Calculated properties

| crystal | symmetry | method | result | experiment |
|---|---|---|---|---|
| In3Ag2PdY3 | P-6 | r²SCAN | density 7.60 g/cm³; energy above competing phases -11 meV/atom; cohesive energy 3.93 eV/atom; states at Fermi level 0.42 per eV per atom | - |
| RhAcSi | P2_13 | r²SCAN | density 8.56 g/cm³; energy above competing phases -92 meV/atom; cohesive energy 5.56 eV/atom; states at Fermi level 0.30 per eV per atom | - |
| Ru2YB2 | Fddd | GGA-PBE | density 7.21 g/cm³; cohesive energy 6.58 eV/atom; states at Fermi level 0.30 per eV per atom | - |
| Si3BC3P | P3m1 | r²SCAN | density 3.12 g/cm³; energy above competing phases 68 meV/atom; cohesive energy 6.08 eV/atom | - |
| FeThH6 | R-3m | r²SCAN | density 7.88 g/cm³; cohesive energy 3.50 eV/atom | - |
| MoNaO2 | P-1 | r2SCAN+U | density 5.93 g/cm³ | - |
| Ba3Dy2O5Cl2 | I4/mmm | r²SCAN | density 6.05 g/cm³; energy above competing phases -10 meV/atom | - |
| Cu3KS2 | C2/m | r²SCAN | density 4.58 g/cm³; energy above competing phases 23 meV/atom; cohesive energy 3.65 eV/atom | density 4.46 g/cm³ (CsAg3S2 type, X-ray density, X-ray diffraction) |